- β-Ga2O3 (space group C2/m), Fe on Ga's site next to Li on Ga's site, charge +1, spin 3, on the Ga site with 4 O at a mean 1.84 Å and the Ga site with 6 O at a mean 2.00 Å, about C1 symmetry, nucleus: O with 3 Ga at 1.85 to 2.01 Å, 5.79 Å from the atom with the most spin: r2SCAN on HSE06 geometries (remark: in a test radical the isotropic part was over 25% off the all-electron value) isotropic ¹⁷O hyperfine coupling a -7.75 MHz, axial ¹⁷O hyperfine coupling b (A∥ = a + 2b) -5.33 MHz
- h-boron nitride, nearest-neighbor C_{B}–H_{i} pair, at the measured lattice, charge +1, spin 1/2, about C3v symmetry, nucleus: B with 3 N at 1.44 to 1.47 Å, 2.37 Å from the atom with the most spin, mean of 3 alike: r2SCAN on HSE06 geometries (remark: this charge is never the stable one) quadrupole coupling eQVzz/h of ¹¹B 3.73 MHz, net spin on the atom (in its Voronoi cell) 0.003 electrons
- Cl/In0.5Ga0.5As(110) with 4.1 Cl atoms nm⁻² adsorbed on the originally clean surface, periodic surface cell, 1.46 nm² in area: r2SCAN+rVV10 (remark: a rebuilt layer, which a real surface needn't reach; the alloy is an ordered stand-in; this method missed its lab check on level shifts) shift of the vacuum level from the unmodified surface (against the potential deep in the slab) 1.25 eV
- monoclinic hafnium oxide (space group P21/c, No. 14), nearest-neighbor Ti_{Hf}–H_{i} pair, M_tot = 0 μ_B at q = +1, M_tot = 1 μ_B at q = 0, metastable state at q = +1: DD-r2SCAN (remark: such barriers missed their lab check, and real ones can be far lower) classical capture barrier from the configuration-coordinate curves (electron capture at charge +1) 0.82 eV, Marcus capture barrier (electron capture at charge +1) 0.84 eV
- (CH3)2NNH2(ads) → CH3N(CH2)NH2(ads) + H(ads) on Mo(110) at a Cl precoverage of 8.0 nm⁻², slab area 1.12 × 10⁻¹⁴ cm² per cell: harmonic transition-state theory on optB88-vdW//rev-vdW-DF2 (remark: the same calculation in rev-vdW-DF2 missed its lab check on clean surfaces' barriers; the layer rearranges into a higher form than its reference, and a lower one may exist; the barrier may be too high, as the path starts above the reactants' lowest state; may be too fast, as any rise to the separated fragments isn't counted) log10 of the forward rate constant in s⁻¹ (200 °C) 0.9, log10 of the forward rate constant in s⁻¹ (300 °C) 2.7, log10 of the forward rate constant in s⁻¹ (400 °C) 4.0
- the gas-phase protolysis Ta(CH3)2(OH)Cl2 + H2O → Ta(CH3)(OH)2Cl2 + CH4: transition-state theory with Eckart tunneling on CCSD(T)//ωB97X-D3(BJ) (remark: the same calculation in ωB97M-V missed its lab check on rates; its basis overbinds saddles with such heavy atoms, so the barrier is probably too low) log10 of the rate constant in cm³ molecule⁻¹ s⁻¹ (100 °C, high-pressure limit) -18.6, log10 of the rate constant in cm³ molecule⁻¹ s⁻¹ (200 °C, high-pressure limit) -17.7, log10 of the rate constant in cm³ molecule⁻¹ s⁻¹ (300 °C, high-pressure limit) -17.0, log10 of the rate constant in cm³ molecule⁻¹ s⁻¹ (400 °C, high-pressure limit) -16.5
- NbAl3 (space group I4/mmm), D022 structure, in compression along [100], other stresses relaxed: DFT (r2SCAN) (remark: past the first instability in r2SCAN) transverse strain (along [010], at 12% compressive strain) 5.9 %, transverse strain (along [010], at 13% compressive strain) 6.9 %, transverse strain (along [010], at 14% compressive strain) 8.4 %
- Si(111), with one H on each top Si atom, then modified (added HCl: 0.9 per nm²), recoil ejection of H from the surface, kick along the outward normal to the H atom, which has 1 H-Si bond to the surface and is outermost, 1.15 nm² cell at 0 K: r2SCAN+rVV10 on r2SCAN geometries (remark: the same calculation in r2SCAN missed its lab check on differences between elements' cohesive energies) frozen-atom removal energy (to take neutral H far away with every atom frozen) 3.47 eV
- YAG (YAG) (space group Ia-3d, No. 230), Cu_{Y} defect, Δμ_i = 0 for all elements, relative to the elemental phases: r2SCAN with HSE06 band edges (remark: not checked against measurements) formation energy with Fermi level in mid gap 9.31 eV, most stable charge with Fermi level in mid gap -1 e
- amorphous In-Ga oxide (In:Ga = 1:2), Ga atom (bonded to 5 O at 1.90 to 2.00 Å), defect-free, quenched sample 3: DFT (r2SCAN) (remark: such values missed their lab check; a learned potential made the glass) quadrupole coupling C_Q of ⁷¹Ga 13.5 MHz, field-gradient asymmetry η 0.33
- Si diffusion along the coincidence interface of Al(111) with Ti-terminated TiN(111), matched at 13:12 surface cells, rotated by 16.1°, TiN strained by -1.7% and -1.7%: RPBE (remark: the same calculation in r2SCAN missed its lab check; an idealized interface; may depend on the cell's width) migration barrier of the Si interstitial or interstitialcy (along [-101]) 0.59 eV, migration barrier of the Si interstitial or interstitialcy (along [1-21]) 0.59 eV
- cubic SrTiO3 (Pm-3m) with a 1.23% F fraction on the O sublattice (6.2×10²⁰ cm⁻³), neutral dopants on a regular lattice, r2SCAN cell of the dopant-free crystal, SOC off: LAK on r2SCAN geometries (remark: the same calculation in HSE06 missed its lab check; forms that distort the whole host were lower) calculated change in the band gap (undoped host with as many electrons in jellium) 0.053 eV, optical effective mass (undoped host with as many electrons in jellium) 0.750 m_e, unscreened plasma energy (undoped host with as many electrons in jellium) 1.07 eV
- cubic BAs (space group F-43m), Ir on B's site: DD-RSH-CAM (remark: spin-orbit coupling matters here, and is left out; less sure for a partly filled d or f shell) transition level above valence band (+1/0) 0.71 eV, transition level below conduction band (+1/0) 1.08 eV, transition level above valence band (0/-1) 1.51 eV, transition level below conduction band (0/-1) 0.28 eV
- amorphous In-Ga-Zn oxide (In:Ga:Zn = 1:2:1), O atom (bonded to 1 In and 2 Ga; 3.47 Å from the defect) at an O vacancy holding two H (charge 0; as two H on metals; the missing O was bonded to 1 In, 1 Ga and 1 Zn; nearest metals Zn at 1.8 Å, Ga at 2.1 Å, In at 2.6 Å, Ga at 3.1 Å and Ga at 3.2 Å): DFT (r2SCAN) (remark: not checked against measurements; a learned potential made the glass; with the core hole its sign may differ) initial-state O 1s binding-energy shift (relative to its element's mean in the defect-free film) 0.07 eV, initial-state O 1s binding-energy shift (relative to the same atom without the defect) 0.07 eV
- 3C-silicon carbide (space group F-43m, No. 216), Pb_{Si} defect, electrically neutral: r2SCAN + T-matrix (remark: not checked against measurements) lowest resonant phonon-scattering frequency (sharp or broad, from the scattering phase shifts) 3.4 THz
- GaSb (gallium antimonide) (space group F-43m, No. 216), triaxial tension, σ_1 = σ_2 = σ_3: DFT (r2SCAN) stiffness of the softest long-wavelength acoustic wave (at 12% mean linear strain) 14.4 GPa